Crystal; Space group; System; Method; Remark; Surface energy [J/m2]
rock-salt scandium nitride; Fm-3m; (001) slab, d_slab = 4.5 Å; DFT (PBE); -; 1.16
hafnium molybdenum nitride (HfMoN2); P-6m2; (11-20) slab, d_slab = 5.4 Å; SevenNet-0 (machine-learned potential); -; 0.63
CsI3 (cesium triiodide); Pnma; (001) slab, d_slab = 10.1 Å; PBE+D3(BJ); doubtful: it includes the strain energy of another functional's geometry; 0.17
TiSiN2O; Cc; (010) surface, 5.8 Å film; SevenNet-l3i5 (machine-learned potential); -; 1.45
AlSb (aluminum antimonide); -; (110) slab, d_slab = 13.1 Å; PBEsol+D3; -; 0.77
gold nickel antimonide (AuNiSb2); P-3m1; (11-20) slab, d_slab = 4.2 Å; optB88-vdW; doubtful: it includes the strain energy of another functional's geometry; 0.77
YCd2; P6/mmm; (11-20) surface, 7.4 Å film; DFT (PBE); -; 1.00
ScInN2; P4/mmm; (110) surface, 6.8 Å film; CHGNet 0.3.0 (machine-learned potential); -; 0.33
PtNi3Al4 intermetallic; P4/mmm; (110) slab, d_slab = 10.2 Å; r²SCAN+rVV10; doubtful: it includes the strain energy of another functional's geometry; 1.82
ordered Ta0.5Nb1.5VC3; C2/m; (100) slab, d_slab = 9.2 Å; SevenNet-0 (machine-learned potential); -; 2.62
strontium copper oxide (SrCuO2); Cmcm; (001) slab, d_slab = 3.9 Å; PBE+D3(BJ); -; 1.07
zinc-blende mercury selenide; -; (110) slab, d_slab = 8.7 Å; r2SCAN meta-GGA; -; 0.16